tetragonal GeO2, Al_{Ge}-Va_{O} associate, charge 0, spin 1/2, about C2v symmetry, nucleus: Ge with 6 O at 1.87 to 1.91 Å, 3.42 Å from the atom with the most spin, mean of 4 alike by HSE (remark: this charge is never the stable one) → ⁷³Ge NQCC (eQV_zz/h) 16.1 MHz, quadrupolar asymmetry parameter ηQ 0.35, spin-up minus spin-down electron count in the atom's Voronoi cell 0.005 electrons, s-projected spin magnetization within the atom's PAW sphere 0.003 electrons, p-projected spin magnetization within the atom's PAW sphere 0.002 electrons, d-orbital spin population in the atom's PAW sphere 0.001 electrons